DFT results

Task: estimate the r2SCAN+rVV10 result for monoclinic Hg3HfSe2Cl6 in P21/c.
Answer: vibrational free energy (50 K) 23 meV/atom, vibrational free energy (100 K) 16 meV/atom, vibrational free energy (200 K) -12 meV/atom, vibrational free energy (298 K) -50 meV/atom, vibrational free energy (600 K) -212 meV/atom and vibrational free energy (1000 K) -487 meV/atom

Q: What does r2SCAN meta-GGA give for tetragonal Ti2Ni2SnSb in I-42d?
A: The vibrational free energy (50 K) is 34 meV/atom, the vibrational free energy (100 K) is 31 meV/atom, the vibrational free energy (200 K) is 16 meV/atom, the vibrational free energy (298 K) is -11 meV/atom, the vibrational free energy (600 K) is -134 meV/atom and the vibrational free energy (1000 K) is -358 meV/atom.